Simulation summary

| crystal | system | theory | remark | result |
|---|---|---|---|---|
| thin-film GaN(0001) capacitor (wurtzite phase, NiO<sub>2</sub>-terminated LaNiO<sub>3</sub>(001) electrodes, short-circuited) | 8 cation planes thick, cubic perovskite LaNiO3 strained to fit the film, single domain, planes counted from the interface that the polarization points away from | r2SCAN+rVV10 | not checked against measurements; an electrode reconstructed; an interface reacted | out-of-plane polar cation–anion displacement δ<sub>z</sub> in cation plane 1 1.98 Å; out-of-plane polar cation–anion displacement δ<sub>z</sub> in cation plane 2 0.63 Å; out-of-plane polar cation–anion displacement δ<sub>z</sub> in cation plane 3 0.64 Å; out-of-plane polar cation–anion displacement δ<sub>z</sub> in cation plane 4 0.64 Å; out-of-plane polar cation–anion displacement δ<sub>z</sub> in cation plane 5 0.64 Å; out-of-plane polar cation–anion displacement δ<sub>z</sub> in cation plane 6 0.64 Å |
| added hydrogen atom in amorphous Ta<sub>75</sub>Si<sub>25</sub> | single supercell, highest TS on the easiest percolation path, d(Ta) = 1.84, 1.87, 1.87 Å | DFT (r2SCAN) | a learned potential made the glass | Bader charge on H -0.65 e; approximate V̄_H per atom 2.7 Å3; largest single-atom displacement in the host matrix (species: Ta) 0.13 Å |
| amorphous Ga-Zn mixed oxide with a molar Ga-to-Zn ratio of 2:1 | O atom (bonded to 2 Ga and 1 Zn at 1.88 to 1.93 Å), pristine, quenched model 7 | r2SCAN with semicore states | such values missed their lab check; a learned potential made the glass | ¹⁷O quadrupole coupling constant (C_Q) 5.69 MHz |
| an O vacancy with added 2 H near the interface of SiO2 on Si(001) (model 3) | 1.8 Å into the amorphous SiO2 from interface 1 | DFT (r2SCAN) | one site in one model; its depth differs with its charge; not checked against measurements | passivation energy E<sub>pass</sub> vs. molecular H<sub>2</sub> (E<sub>F</sub> = E<sub>v</sub> + E<sub>g</sub>/2 of Si, exothermic if negative) -0.77 eV |
| missing O atom near the SiO<sub>2</sub>-on-4H-SiC interface on the polar faces (model 3) | 3.2 Å into a-SiO<sub>2</sub> from interface 1 (a-SiO<sub>2</sub> on Si-face (0001) 4H-SiC), 2 Si neighbors | hybrid DFT (HSE06) | one site in one model; one charge is only metastable; this method missed its lab check; includes rebonding | offset ΔQ of the potential energy minima in the configuration coordinate diagram, 0/-2 11.2 amu^½ Å |
| a single Cu adatom on Ag(110) | - | r2SCAN+rVV10 | - | energy change on swapping places with a surface atom -0.026 eV |
| HN(CH<sub>3</sub>)<sub>2</sub> on C-precovered (8.8 nm⁻²) Al-terminated γ-TiAl(110) | supercell area of 1.37 nm² | rev-vdW-DF2 | the surface itself rearranges; the layer rearranges into a lower form than its reference; the layer has a lower arrangement that the search missed; may include a further rebuilding of the surface; the layer is metastable | ΔΦ<sub>ads</sub> -0.88 eV; largest harmonic frequency of the adsorbed species 3040 cm-1 |
| clean GaP(110) | etch step *Ga + *PH2 + HBr(g) → *Ga-Br + PH3(g) (HBr turning PH2 into PH3; once the site has reacted with 2 HBr), 1.25 nm² supercell | rev-vdW-DF2//r2SCAN+rVV10 | not checked against measurements; a better way to the gas may need less; a higher saddle may lie on the way; the saddle covers only a later part of the step | overall energy barrier, desorption included (largest energy rise from any state to any later state) 0.88 eV |